First-principles data

According to mTASK, ordered In0.2Ga0.8P0.2As0.8 (010) in No. 44 (slab thickness = 4.0 Å) has an electron affinity of 2.97 eV.
At the DFT (LDA) level, the (010) surface of Cd5S2SeTe2 in Cm (8.7 Å film) shows an electron affinity of 4.35 eV.
According to DFT-PBEsol, ordered Cd0.2Hg0.2Zn0.6Se (100) in No. 44 (slab thickness = 6.2 Å) has an electron affinity of 4.13 eV.
At the DFT-PBEsol level, Na3Sr3Sb2Bi (10-10) in No. 189 (slab thickness = 7.1 Å) shows an electron affinity of 2.75 eV.
At the HSE03 level, a (010) slab of scandium selenide (Sc2Se3) in No. 11 (slab thickness = 3.8 Å) shows an electron affinity of 3.97 eV.
At the DFT (r2SCAN) level, a (100) slab of rubidium tin chloride (RbSnCl3) in No. 11 (slab thickness = 5.5 Å) shows an electron affinity of 2.83 eV.
According to DFT-PBEsol, a (110) surface slab of lithium chloride (LiCl) (thickness ≈ 12 Å, Cu substituted for the outermost Li) has an electron affinity of 3.98 eV.
According to DFT (r2SCAN), In2Al2N3P (11-20) in No. 156 (slab thickness = 6.8 Å) has an electron affinity of 4.00 eV.